Simulation summary

Task: estimate the rev-vdW-DF2 result for CoCp(CO)2 adsorbed on bare TiN(100) (coverage 0.86 per nm², intact) (remark: the same calculation in r2SCAN+rVV10 missed its lab check; partly dissociated, with a bond stretched by over 18%).
Answer: energy of adsorption, negative when adsorption is favorable -1.88 eV

Q: What does rev-vdW-DF2 give for Si(CH3)3(OCH(CH2N(CH3)2)(CH3)) adsorbed on Cu(111) (remark: this method missed its lab check)?
A: The Ead (negative = bound) is -0.94 eV and the E_form relative to CH4, NH3, H2O, SiH4 and H2 gases is 3.48 eV.

Task: estimate the r2SCAN+rVV10//rev-vdW-DF2 result for AlH(CH3)2 adsorbed on Al-terminated θ-CuAl2(001) precovered with 2.2 Me-amd per nm² (1.83 nm² cell, Me-amd: N,N'-dimethylacetamidinate) (remark: the same calculation in rev-vdW-DF2 missed its lab check on clean surfaces; the layer has a lower arrangement that the search missed).
Answer: Ead (negative = bound) -2.22 eV

Task: estimate the RPBE//rev-vdW-DF2 result for Si-terminated Mo3Si(110) with 17.7 Si per nm² preadsorbed plus adsorbed atomic F (1.35 nm² cell) (remark: the same calculation in rev-vdW-DF2 missed its lab check on clean surfaces; the search may have missed a lower arrangement of the layer).
Answer: Ead (negative = bound) -5.04 eV and shift in adsorption energy vs. the clean surface (positive if weaker) -0.35 eV

Task: estimate the r2SCAN+rVV10 result for CF4 adsorbed on bare Pd(111) (coverage 0.95 per nm², intact) (remark: this method missed its lab check).
Answer: energy of adsorption, negative when adsorption is favorable -0.28 eV

Q: What does rev-vdW-DF2 give for MoCl5 adsorbed on CO-precovered Mo(110) with 10.7 CO per nm² (1.12 nm² cell) (remark: this method missed its lab check on clean surfaces; an adsorbed state may be short-lived; only a state on top of the layer, and a chemisorbed one may have been missed; it may split as it lands)?
A: The Ead (negative = bound) is -0.39 eV.

Q: What does r2SCAN+rVV10//rev-vdW-DF2 give for an atomic F adsorbate on the Al termination of Al3Ti(110) after preadsorption of C to an areal density of 10.7 atoms/nm² (1.4 nm² cell) (remark: the same calculation in rev-vdW-DF2 missed its lab check on clean surfaces; the surface itself rearranges; the layer rearranges into a lower form than its reference; the layer has a lower arrangement that the search missed; may include a further rebuilding of the surface)?
A: The Ead (negative = bound) is -6.40 eV.

Q: What does optB88-vdW//rev-vdW-DF2 give for Si2H6 on Si-terminated tetragonal WSi2(112) with 14.5 preadsorbed F atoms per nm² (1.24 nm² cell) (remark: the same calculation in rev-vdW-DF2 missed its lab check on clean surfaces; the surface itself rearranges; the layer rearranges into a lower form than its reference; the layer has a lower arrangement that the search missed; may include a further rebuilding of the surface)?
A: The Ead (negative = bound) is -0.44 eV and the shift in adsorption energy vs. the clean surface (positive if weaker) is 0.03 eV.